When C4H10BaN8O6 (P-1) is calculated with r2SCAN+rVV10, the hole density of states mass is 19 m_e, the effective density of valence states at 300 K is 2.1e+21 per cm³ and the distance to the next valence band is 0.00 eV.

We ran r2SCAN+rVV10 on Tl3CmS3 (P21/m) and found that its nearest neighbours (Cm–S) is 2.76 Å and its nearest neighbours (Tl–S) is 2.91 Å.

When CoP4O12 (P-1) is calculated with r2SCAN+U, the electron density of states mass is 6.2 m_e, the effective density of conduction states at 300 K is 3.8e+20 per cm³, the distance to the next conduction band of its spin is 0.00 eV, the distance to the conduction bottom of the other spin is 0.39 eV, the hole mass is 4.1 m_e and the hole density of states mass is 4.4 m_e.

When Mn2O2Se (I4/mmm) is calculated with r2SCAN, the shear modulus is 50.2 GPa, the Young's modulus is 131 GPa, the Poisson ratio is 0.31, the density is 5.44 g/cm³, the hydrostatic bulk modulus is 105 GPa and the universal anisotropy index is 1.8.